Computed values

formula	space group	case	theory	remark	computed band gap [eV]
Ba3 F1 In1 O4	I4/mcm	-	hybrid DFT (HSE06)	-	4.75
Cr1 Hf2 Mn3	R3̄m	-1.5% axial strain in the [11̄00] direction	DFT (r2SCAN)	doubtful	0.00